A carbon–lanthanum defect pair (C_{O}–La_{Zr}) in monoclinic ZrO2 (P21/c, #14) (global-minimum configuration found for each charge state) was studied in r2SCAN meta-GGA (remark: not checked against measurements), where its lowest eigenvalue of the elastic dipole tensor in charge state +3, with the Fermi level at the VBM (positive for lattice expansion) equals 2.5 eV, its intermediate principal component of the defect elastic dipole in charge state +3, Fermi energy at the valence-band maximum, positive for a defect that expands the host equals 23.8 eV and its largest principal value of the elastic dipole tensor in charge state +3 with the Fermi level at the VBM (positive for lattice expansion) equals 27.0 eV.

The band of the Al-O stretch of OH bonded to two Al (3 modes per cell) at the reacting site after the step O-H* + HfI4 → O-HfI3* + HI on hydroxylated α-Al2O3(0001) slab bearing 15.3 bridging OH per square nanometer of surface (supercell cross-section 1.4 nm²) was studied in rev-vdW-DF2 (remark: the product may have lower forms), where its average length of the stretching bonds equals 1.817 Å.

a freestanding HfO2 membrane with (101) faces and 8 cation layers, derived from the polar oIII polymorph (Pca2_1) (c-axis polarization, 3 HCl added to each side of the slab, in-plane cell area 36 Å²) was studied in r2SCAN+rVV10 (remark: the same calculation in HSE06 missed its lab check; it may have no barrier to the lower form; sensitive to the arrangement of H; only metastable; the k-mesh can miss a band edge), where its ionisation energy from the bulk band edge (polarisation's positive face) equals 8.55 eV and its depth of the bulk valence band maximum below the vacuum level of the negative polar face equals 9.14 eV.

Sn(OH)3–OSn(OH)3 + H3O⁺(aq) (Sn–O acid hydrolysis, SnO2 cluster model) (extra explicit H2O: 3, etchant: 1 mol/L, reaction type: hydrolysis) was studied in ωB97M-V/C-PCM//B3LYP-D4 (remark: this method missed its lab check; includes the metal's uptake of water; the metal may hold too few waters; forms with a further bridge, which can be much lower, were left out), where its ΔG(separated reactants → reactant complex) at 25 °C equals -99.4 kJ mol⁻¹ and its relative Gibbs free energy of the Sn–O cleavage TS at 25 °C (separated reactants = 0) equals -44.7 kJ mol⁻¹.